First-principles data

missing O atom near the interface of amorphous Al<sub>2</sub>O<sub>3</sub> with amorphous SiO<sub>2</sub>, at a depth of 5.9 Å in amorphous SiO<sub>2</sub> from interface 1, 2-fold coordinated by Si, E<sub>F</sub> = E<sub>VBM</sub> of a-Al<sub>2</sub>O<sub>3</sub>, relative to molecular O<sub>2</sub>; hybrid DFT (HSE06) (remark: one site in one model; not converged with the cell's size; not checked against measurements); formation energy of the defect with charge q = +2 1.55 eV; formation energy of the defect with charge q = +1 3.91 eV; formation energy of the defect with charge q = -1 11.88 eV; formation energy of the defect with charge q = -2 17.96 eV
the reaction Hf(NH3)Br4* → Hf(NH3)Br3* + Br* on Hf/N-terminated HfN(100); optB88-vdW//rev-vdW-DF2 (remark: the same calculation in rev-vdW-DF2 missed its lab check; the program warned about an electronic state); activation energy from the adsorbed reactant 0.71 eV